DFT results

1. monoclinic hafnium oxide, ($\mathrm{N_{O}}$ + $\mathrm{N_{O}}$) complex, C1-symmetric defect at the 3-fold O site, q = +3: RPBE at r²SCAN's lattice d(N–N) at the defect 1.189 Å
2. Cl-terminated Si(100)-(2×1) (one Cl per dimer atom), N atom (in N2, which has no bond to the surface; bonded to N; one of 2 alike) of reacted N2O (split into N2 (with no bond to the surface) and O (on Si)), coverage 0.85 × 10¹⁴ cm⁻²: r²SCAN+rVV10 (remark: other products may be lower) bond length d(N-N) 1.09 Å, vertical distance above the highest heavy atom of the adsorbate-free surface 2.0 Å